Calculated properties

compound	symmetry	system	method	result
cobalt dibromide	-	nanosheet	WC	density of states within about 0.2 eV of the Fermi level 1.669 states/eV per atom; spin polarisation near the Fermi level -83.96 %; largest spin moment on one atom 2.385 μB
CSi3	Fmm2	-	optB88-vdW	density of states within about 0.2 eV of the Fermi level 0.061 states/eV per atom